DFT results

r2SCAN meta-GGA predicts that the (121) surface of KNa2AuO2 in Ibam has a surface energy γ of 0.53 J/m².